the gas-phase reaction HfCl4 + Si(OCH3)(OSiH3)3 → Hf(CH3O)Cl3 + SiCl(OSiH3)3 (second reactant: a molecular model of a methoxy group; surface modeled: silica) was studied in ωB97M-V//ωB97X-D3(BJ) (remark: not checked against measurements), where its free enthalpy of reaction Δ$_{r}$G at 100 °C and 1 bar equals 8.3 kJ mol⁻¹, its free enthalpy of reaction Δ$_{r}$G at 200 °C and 1 bar equals 7.6 kJ mol⁻¹, its free enthalpy of reaction Δ$_{r}$G at 300 °C and 1 bar equals 7.0 kJ mol⁻¹ and its free enthalpy of reaction Δ$_{r}$G at 400 °C and 1 bar equals 6.4 kJ mol⁻¹.